Simulation summary

orthorhombic Au2In2SbSn in Pmm2, silver dopant on an indium site (site 1 of 4), 1 in 8 by LAK (remark: doubtful: it includes the strain energy of another functional's geometry) -> substitutional energy 0.10 eV
trigonal In3P2Sb in P3m1, tin dopant on an antimony site, 1 in 4 by DFT (PBEsol) -> substitutional energy 0.44 eV
cubic Ni2Th in Fd-3m, gold dopant on a nickel site, 1 in 16 by r2SCAN+rVV10 -> substitutional energy 0.07 eV
orthorhombic Al3GaN6Sc2 in Amm2, silicon dopant on a nitrogen site (site 4 of 6), 1 in 12 by DFT (r2SCAN) (remark: doubtful: it includes the strain energy of another functional's geometry) -> substitutional energy 7.56 eV
D022 niobium trialuminide, zirconium dopant on a niobium site, 1 in 9 by MACE-MPA-0 (machine-learned potential) -> substitutional energy -0.10 eV
tetragonal Co2Ge2Y in I4/mmm, iron dopant on a cobalt site, 1 in 10 by LAK (remark: doubtful: it includes the strain energy of another functional's geometry) -> substitutional energy 0.81 eV
NbMoSe4 in P-6m2, In substituting for Mo, 1 in 4 by rev-vdW-DF2 -> substitutional energy 3.91 eV
Hf3Nb5N8 in Pmm2, As substituting for N (site 2 of 4), 1 in 16 by DFT (PBEsol) (remark: doubtful) -> substitutional energy 5.48 eV